Computed values

With MACE-MPA-0 (machine-learned potential), we obtain for orthorhombic AlAu2Mn (Pmmm) (remark: doubtful: it relaxed to a cell whose proportions differ from the given one's by over 8%) an E_f of -0.2 eV per atom.
With N12, we obtain for monoclinic Sc2Y3SiTe5 (C2/m) a computed VBM–CBM gap of 0.0 eV.